Task: estimate the band alignment (HSE06, as a correction to r2SCAN+rVV10) result for a BiCuO$_{2}$(001) slab (P2$_{1}$/m).
Answer: minimum band offset relative to GaAs (HSE06) -0.20 eV, hole barrier height Φ$_{h}$ from GaAs (HSE06, most stable facet) -0.20 eV and HSE06 CBO vs. GaAs at the lowest-energy facet 0.56 eV